GGA-PBEsol predicts that the (110) surface of GeSiC [I41md] (7.1 Å film) has a VBM depth below vacuum of 5.19 eV.
HSE06 predicts that a SrAu$_{2}$SnSe$_{4}$(010) slab [I222] (19.7 Å thin film) has a VBM depth below vacuum of 5.78 eV.
HSE06 gives a TlCNS(010) slab [Pbcm] (16.7 Å thin film) a VBM depth below vacuum of 6.13 eV.
GGA-PBEsol gives an ordered Sn$_{0.25}$Si$_{0.75}$(100) slab [Pmmn] (H-capped slab of thickness 6.0 Å) a VBM depth below vacuum of 4.82 eV.
HISS+SOC gives a 2D sheet of rhombohedral As$_{2}$Te$_{3}$ (2 monolayers) a VBM depth below vacuum of 5.02 eV.
HSE06 gives a PbCdSnS$_{3}$(11$\bar{2}$0) slab [P3m1] (6.0 Å thin film) a VBM depth below vacuum of 5.14 eV.
HSE06 predicts that P incorporated on the O sublattice (PO) (3-fold site) in a sheet of PdSeO$_{3}$ (sublattice concentration 1/18) (remark: doubtful: it relaxed to a cell whose proportions differ from the given one's by over 8%) has a VBM depth below vacuum of 5.92 eV.
r²SCAN gives an InGaTe$_{3}$(001) slab [P2$_{1}$/c] (16.6 Å thin film) a VBM depth below vacuum of 5.33 eV.
r²SCAN gives an AcOBr(101) slab [P4/nmm] (11.1 Å thin film) a VBM depth below vacuum of 4.40 eV.
TM gives the (100) surface of Ti3Pt3Ge2Si [Imm2] (4.2 Å film) a VBM depth below vacuum of 4.18 eV.
GGA-PBEsol predicts that the (010) surface of Ge2SeTe [Cm] (6.1 Å film) has a VBM depth below vacuum of 4.79 eV.
HSE06 predicts that a Ba$_{3}$MgGe$_{2}$(010) slab [Ibam] (7.7 Å thin film) has a VBM depth below vacuum of 1.95 eV.
TM predicts that the (100) surface of Ba2MgS2I2 [I4/mmm] (9.9 Å film) has a VBM depth below vacuum of 5.05 eV.
BLYP gives a CsSnSb(110) slab [C2/m] (8.4 Å thin film) a VBM depth below vacuum of 3.32 eV.
GGA-PBEsol gives a chalcopyrite Ga$_{0.5}$Al$_{0.5}$As(110) slab (6.0 Å thin film) a VBM depth below vacuum of 5.20 eV.
HSE06 gives an InGa$_{2}$Sb$_{3}$(010) slab [Cmc2$_{1}$] (11.4 Å thin film) a VBM depth below vacuum of 4.80 eV.